Calculated properties

monoclinic KVO2(SeO4)·H2O [P21/c, no. 14]
functional: Boltzmann equation in r2SCAN
off-diagonal share of the lattice thermal conductivity at 300 K from r2SCAN Boltzmann transport: 34.00 %
r2SCAN anisotropy ratio (max/min) of the lattice thermal conductivity κ_L at 300 K: 1.46
r2SCAN phonon thermal conductivity κ_ph in the direction of poorest heat conduction at 300 K: 1.21 W/m-K
r2SCAN average phonon linewidth-to-frequency ratio at 300 K: 6.4 %
isotropic average of the lattice thermal conductivity tensor at 300 K (Boltzmann transport, r2SCAN meta-GGA): 1.49 W/m-K

tetragonal Co2 Fe1 [P4/mmm, no. 123]
functional: r2SCAN meta-GGA
atomic volume: 11.3 Å³ per atom

hexagonal Bi2 Zn1 Zr6 [P-62m, no. 189]
functional: DFT (PBEsol)
ω_ln: 14.4 meV
twice the first moment of the Eliashberg function α²F(ω): 60 meV²

monoclinic Ca1 Gd2 Te4 [C2/m, no. 12], temperature: 300
functional: r2SCAN+rVV10
τ_4ph⁻¹/τ_tot⁻¹ for heat-carrying modes (r2SCAN-BTE, T = 300 K): 7.2 %
r2SCAN BTE mean free path Λ_50 at 50% thermal conductivity accumulation at 300 K: 34.8 nm

orthorhombic Ga1 La3 O6 [Cmc21, no. 36]
functional: r2SCAN meta-GGA
aa component of the lattice thermal conductivity tensor at 300 K (BTE with r2SCAN force constants): 2.97 W/m-K
BTE-calculated b-direction phonon thermal conductivity κ_ph at 300 K in r2SCAN: 2.54 W/m-K
κ_L along c at 300 K (r2SCAN-BTE): 4.17 W/m-K
r2SCAN BTE mean free path Λ_50 at 50% thermal conductivity accumulation at 300 K: 44.3 nm
κ_L (avg., isotopically pure, 300 K, r2SCAN-BTE): 3.23 W/m-K
τ_4ph⁻¹/τ_tot⁻¹ for heat-carrying modes (r2SCAN-BTE, T = 300 K): 6.3 %

CuIn5S8 [F-43m]
functional: r2SCAN meta-GGA
low-frequency dielectric constant: 13.2

monoclinic Ag2 K3 [C2/c, no. 15]
functional: r2SCAN+rVV10
atomic volume: 36.6 Å³ per atom

orthorhombic B1 Fe1 Mo1 [Pnma, no. 62]
functional: r2SCAN+DMFT at 600 K with a fixed double counting, paramagnetic, with an assumed rate for phonons
ρ_DMFT(600 K): 93 uOhm cm